First-principles data

Task: estimate the TASK result for a Si dangling bond (backed by two Si and one Ge, a centre of the Pb family) with B in place of the Si near the interface of SiO2 layer on Si0.75Ge0.25(001) strained to match silicon in-plane (in the Si0.75Ge0.25, 0.9 Å away from interface 1) (remark: one site in one model; the same calculation in HSE06 missed its lab check).
Answer: transition level above valence band of Si0.75Ge0.25 (0/-1) 0.69 eV

Task: estimate the TASK result for an extra hydrogen atom in an interstitial position near the boundary between HfO2/SiO2 and the (001) face of Si0.75Ge0.25 strained to match silicon (0.6 Å into the Si0.75Ge0.25 from interface 1, the upper (001) face of Si0.75Ge0.25 against SiO2, bonded to 2 Si at charge +1, bonded to 1 Si at charge -1) (remark: one site in one model; a metastable level in HSE06; the same calculation in HSE06 missed its lab check).
Answer: transition level above valence band of Si0.75Ge0.25 (+1/0) 0.53 eV